compound  system  method  remark  result
amorphous SiO2 with a surface OH density of 4.1 nm⁻²  reaction O-H* + O-Sn(iPr)(NMe2)2* → (O)2Sn(iPr)(NMe2)* + HNMe2 (later ligand exchange; following O-H* + Sn(iPr)(NMe2)3 → O-Sn(iPr)(NMe2)2* + HNMe2; the grafted Sn is bonded to one O of the surface), 1.45 nm² cell  rev-vdW-DF2//r2SCAN+rVV10  r2SCAN+rVV10 missed its lab check on barriers; may be largely strain; one patch of a glass that a learned potential made  reaction barrier 0.24 eV; backward activation energy from the adsorbed product complex 0.40 eV; overall energy barrier including desorption (largest rise from any state to a subsequent one) 0.74 eV
bare Ge(100) with asymmetric dimers in a p(2×2) arrangement  reaction N2H4 → NHNH2* + H* (dissociative adsorption), 1.28 nm² cell  HSE06-D3(BJ)//r2SCAN+rVV10  r2SCAN+rVV10 missed its lab check on barriers  activation barrier from the adsorbed state 1.39 eV; TS energy vs. separated reactants 0.02 eV; activation energy of the reverse reaction 0.90 eV
stepped silicon (001)-(2×1) surface, rebonded SB edge structure, all other surface sites capped by H  reaction SiH3CH3(g) → SiH3* + CH3* (dissociative adsorption) at the two atoms of the upper terrace's last dimer (bare Si and bare Si), 4.73 nm² cell  RPBE//r2SCAN+rVV10  r2SCAN+rVV10 missed its lab check on barriers; a bare dimer is flat rather than buckled in some state  activation barrier from the adsorbed state 1.23 eV; TS energy vs. separated reactants 1.39 eV; activation energy of the reverse reaction 3.12 eV; ΔE‡_overall, largest rise from any state to a subsequent one 1.39 eV
β-Si3N4(0001) surface with 6.0 NH2 groups and 6.0 NH groups per nm²  etch step (*N)SnF3 + HF(g) + H2O(g) → *NH + H2O(g) + SnF4(g) (HF breaking the last Sn-N back bond, with H2O as the proton's relay; once the site has reacted with 2 HF; Sn in place of the reacting Si atom; the site also has a dative bond to *NH; the site also has a dative bond to *NH2), 1.50 nm² cell  RPBE//r2SCAN+rVV10  r2SCAN+rVV10 missed its lab check on barriers; a higher saddle may lie on the way; a proton is already shared or passed in the adsorbed state; the saddle covers only part of the step  energy barrier from the adsorbed reactants to the transition state 1.65 eV
fluorinated α-Al2O3(0001), θ(F) = 15.3 nm⁻²  ligand transfer F* + Ga(NMe2)3 → NMe2* + GaF(NMe2)2, which hands NMe2 to a top Al atom (originally bonded to 3 O and 3 F), 1.37 nm² cell  RPBE//r2SCAN+rVV10  r2SCAN+rVV10 missed its lab check on barriers; a surface atom is also pulled from its site; no saddle was found; the product has a lower form  intrinsic activation energy (relative to the adsorbed reactant) 1.35 eV; overall barrier including desorption (largest rise from any state to a later one) 1.85 eV
otherwise clean Si0.5Ge0.5(001)-(2×1) coherently strained to Si (−2.0% strain)  reaction NH* → N* + H* (decomposition of an adsorbed fragment; the group's H moves to a surface Ge atom that is two bonds from its site) bridging the two atoms of one dimer (Si and Si), 2.36 nm² cell  RPBE//r2SCAN+rVV10  r2SCAN+rVV10 missed its lab check on barriers; one random arrangement of the alloy  ΔE‡ 1.90 eV; activation energy of the reverse reaction 1.58 eV